Simulation summary

HSE06-D3(BJ) on r2SCAN+rVV10 geometries predicts that a bilayer of WSSe (S-W-Se from the bottom) on WSSe (Se-W-S from the bottom) midway between AbA BcB and AbA CaC stacking (under a vertical pressure of 4 GPa, sites lettered from the bottom, anions in capitals) (remark: not checked against measurements; sensitive to the layer spacing, which this method didn't relax) has a GSFE (enthalpy) w.r.t. AbA BcB stacking of 51.06 meV per unit cell.